Formula & Theory & Remark & Share of the highest filled state on In [%] & Share of the highest filled state on Ga [%] & Share of the highest filled state on Zn [%] & Share of the highest filled state on O [%] \\
\hline
amorphous In-Ga-Zn oxide (In:Ga:Zn = 1:4:1) & DFT-HSE06 & a learned potential made the glass & 1 & 3 & 10 & 86 \\
amorphous In-Ga-Zn-O (In:Ga:Zn = 5:1:3) & DFT-HSE06 & a learned potential made the glass & 3 & 0 & 9 & 88 \\